formula & space group & functional & result \\
\hline
CrB-type MoB & - & DFT-r2SCAN & root-mean-square displacement of Mo along one axis at 0 K 0.030 Å; root-mean-square displacement of B along one axis at 0 K 0.054 Å \\
Zn4B6O12S & I-43m & DFT-r2SCAN & root-mean-square displacement of Zn along one axis at 0 K 0.040 Å; root-mean-square displacement of B along one axis at 0 K 0.048 Å; root-mean-square displacement of O along one axis at 0 K 0.049 Å; root-mean-square displacement of S along one axis at 0 K 0.046 Å \\
cubic double perovskite Ba$_{2}$YIrO$_{6}$ & - & DFT-r2SCAN & root-mean-square displacement of Ba along one axis at 0 K 0.038 Å; root-mean-square displacement of Y along one axis at 0 K 0.033 Å; root-mean-square displacement of Ir along one axis at 0 K 0.025 Å; root-mean-square displacement of O along one axis at 0 K 0.061 Å \\
MnFeTi$_{2}$O$_{6}$ & No. 1 & r²SCAN+U & root-mean-square displacement of Mn along one axis at 0 K 0.043 Å; root-mean-square displacement of Fe along one axis at 0 K 0.042 Å; root-mean-square displacement of Ti along one axis at 0 K 0.039 Å; root-mean-square displacement of O along one axis at 0 K 0.054 Å \\
AgSe3I & Pmna & r²SCAN+rVV10 & root-mean-square displacement of Ag along one axis at 0 K 0.055 Å; root-mean-square displacement of Se along one axis at 0 K 0.050 Å; root-mean-square displacement of I along one axis at 0 K 0.050 Å \\
ZnRhF$_{6}$ & No. 163 & DFT-r2SCAN & root-mean-square displacement of Zn along one axis at 0 K 0.045 Å; root-mean-square displacement of Rh along one axis at 0 K 0.034 Å; root-mean-square displacement of F along one axis at 0 K 0.064 Å \\
RbMg4Sb3 & P4/mmm & r²SCAN+rVV10 & root-mean-square displacement of Rb along one axis at 0 K 0.063 Å; root-mean-square displacement of Mg along one axis at 0 K 0.063 Å; root-mean-square displacement of Sb along one axis at 0 K 0.042 Å \\
TlCu2O2 & Imma & DFT-r2SCAN & root-mean-square displacement of Tl along one axis at 0 K 0.042 Å; root-mean-square displacement of Cu along one axis at 0 K 0.048 Å; root-mean-square displacement of O along one axis at 0 K 0.059 Å \\